Calculated properties

With r²SCAN, we obtain for BaSrGdSbO6 (P-1, #2) a shortest Sb–O bond length of 1.99 Å, a shortest Gd–O bond length of 2.25 Å, a shortest Sr–O bond length of 2.60 Å and a shortest Ba–O bond length of 2.74 Å.
Calculations on Na3GaCr2O6 (C2/m, #12) with r2SCAN+U yield a shortest Ga–O bond length of 2.01 Å, a shortest Cr–O bond length of 2.02 Å and a shortest Na–O bond length of 2.35 Å.